First-principles data

La2O3 (lanthanum sesquioxide), diffusion of the Be_La-v_La complex, hexagonal, q = -4 by r²SCAN (remark: The guest and the vacancy have formal charges of one sign, so they may repel, and be kept together only by the definition; this method missed its lab check) -> energy barrier for diffusion within the (0 0 1) plane 0.84 eV
Al2O3 in C2/m, S migration by the interstitial mechanism, θ-phase, charge -2 by HSE -> energy barrier for migration along [0 1 0] 1.79 eV
BN, O migration by the interstitial mechanism, hexagonal, charge 0 by r²SCAN (remark: this method missed its lab check) -> energy barrier for diffusion within the (0 0 1) plane 0.59 eV
Sc2O3 (scandium sesquioxide) in Ia-3, diffusion of the Hf_Sc-v_Sc complex, bixbyite, q = -2 by HSE -> energy barrier for three-dimensional migration 3.28 eV, max. ETS over solute jumps 3.29 eV
SiC (carborundum), interstitial molybdenum (Mo_i) diffusion, 3C, q = 0 by CCSD(T) embedded in RPA+ (remark: this method missed its lab check) -> migration barrier in all three dimensions 2.69 eV
YOF (yttrium oxide fluoride) in R-3m, diffusion of the Fe_Y-v_Y complex, rhombohedral, q = -3, unpaired electrons: 5 by r²SCAN -> migration energy barrier Em parallel to the (0 0 1) plane 3.23 eV, max. ETS over solute jumps 2.58 eV, upper limit on E_mig for 3D diffusion 3.82 eV
Cu3O5Sr2 in Cmmm, interstitial strontium (Sr_i) diffusion, ion charge: 2, path: the easiest by HSE06 on a learned potential's paths -> migration energy ΔEm 1.61 eV
YF3 (yttrium(III) fluoride) in Pnma, interstitial zirconium (Zr_i) diffusion, orthorhombic, q = +4 by HSE (remark: The lowest form's or the saddle's largest moves, in the smaller cell and then in HSE06, add up to over 0.8 Å, so HSE06's value is less sure) -> energy barrier for migration along [0 1 0] 1.57 eV
HfSiO4 (hafnium(IV) silicate), interstitial sodium (Na_i) diffusion, zircon-type, q = +1 by r²SCAN (remark: this method missed its lab check) -> migration energy barrier in the [0 0 1] direction 0.17 eV
InP (indium monophosphide) in F-43m, interstitial vanadium diffusion, zinc-blende, q = +3, unpaired electrons: 2 by r²SCAN (remark: The program warned of excitonic_instability at the lowest form or on the highest hop, so an electronic state may not be the lowest) -> energy barrier for three-dimensional migration 1.23 eV
AlAs, Co migration by the interstitial mechanism, zinc-blende, charge +1, unpaired electrons: 2 by HSE -> migration barrier in all three dimensions 0.81 eV
GaAs, Pd migration by the interstitial mechanism, zinc-blende, charge 0 by HSE -> migration barrier in all three dimensions 0.06 eV
TiO2 (titanium(IV) oxide), diffusion of the La_Ti-v_Ti complex, anatase, q = -5 by RPA+ on HSE06's orbitals (remark: this method missed its lab check) -> migration energy barrier in the [1 0 0] direction 2.27 eV
GaN (gallium mononitride) in P6_3mc, interstitial molybdenum (Mo_i) diffusion, wurtzite, q = +2, unpaired electrons: 2 by r²SCAN -> migration energy barrier Em parallel to the (0 0 1) plane 1.31 eV, upper limit on E_mig for 3D diffusion 1.66 eV
CaF2 (calcium difluoride), diffusion of the Zn_Ca-v_Ca complex, fluorite-type, q = -2 by HSE (remark: this method missed its lab check) -> migration barrier in all three dimensions 1.67 eV
C (carbon), interstitial zirconium (Zr_i) diffusion, diamond-cubic, q = 0 by RPA+ on HSE06's orbitals (remark: r2SCAN's barrier changed by +0.37 eV from the smaller supercell to the larger, so it may not be converged in the cell's size; r2SCAN's value in the smaller cell, where this and the later corrections are taken, differs from the larger cell's by 0.34 eV) -> migration barrier in all three dimensions 3.26 eV
SnO2, Cl migration by the vacancy mechanism, rutile, on O's site, paired with a vacancy of O, charge +3 by RPA+ on r2SCAN's orbitals (remark: this method missed its lab check) -> migration barrier in all three dimensions 1.85 eV
Y2O3 (yttrium sesquioxide), diffusion of the F_O-v_O complex, bixbyite, q = +1 by HSE (remark: this method missed its lab check) -> migration barrier in all three dimensions 2.11 eV
Si (elemental silicon), interstitial zirconium (Zr_i) diffusion, diamond-cubic, q = 0, unpaired electrons: 2 by RPA+ on r2SCAN's orbitals (remark: At the lowest form or the saddle a carrier is only weakly bound, and spreads over much of the supercell; r2SCAN's gap at that k-point is only 0.36 eV in one structure, and the RPA is unsure at small gaps; r2SCAN's own value at that k-point differs by 0.31 eV from that with the cell's usual sampling, so the defect's levels disperse or its state differs) -> migration barrier in all three dimensions 2.44 eV
SrTiO3, C migration by the interstitial mechanism, tetragonal, charge +4 by r²SCAN (remark: this method missed its lab check) -> migration barrier in all three dimensions 2.12 eV
BAs (boron monoarsenide), interstitial chlorine (Cl_i) diffusion, zinc-blende, q = -1 by r²SCAN (remark: this method missed its lab check) -> migration barrier in all three dimensions 1.59 eV
Si2N2O (disilicon dinitride oxide), interstitial lithium (Li_i) diffusion, orthorhombic, q = +1 by CCSD(T) embedded in RPA+ (remark: this method missed its lab check) -> migration energy barrier in the [0 0 1] direction 0.18 eV
HfO2 (hafnium(IV) oxide) in P2_1/c, interstitial hydrogen (H_i) diffusion, monoclinic, q = -1 by r²SCAN (remark: The r2SCAN search in the smaller supercell gave a path whose top lies 0.5 eV above this path's highest saddle in that same cell) -> migration energy barrier Em parallel to the (1 0 0) plane 1.63 eV, upper limit on E_mig for 3D diffusion 2.07 eV
MoS2 (moly disulfide), interstitial chlorine (Cl_i) diffusion, bulk 2H, q = -1 by CCSD(T) embedded in RPA+ (remark: r2SCAN's barrier changed by -0.26 eV from the smaller supercell to the larger, so it may not be converged in the cell's size; r2SCAN's value in the smaller cell, where this and the later corrections are taken, differs from the larger cell's by 0.25 eV; The program warned of gap_may_close; this method missed its lab check) -> energy barrier for diffusion within the (0 0 1) plane 1.27 eV